{"compound": "gaseous AuF2⁺", "system": "triplet, cation of: gold difluoride", "method": "ωB97M-V//ωB97X-D3(BJ)", "remark": "the singlet is spin-contaminated, so the true gap is probably about twice this", "electronic energy of the singlet state with respect to the triplet state [eV]": 0.14}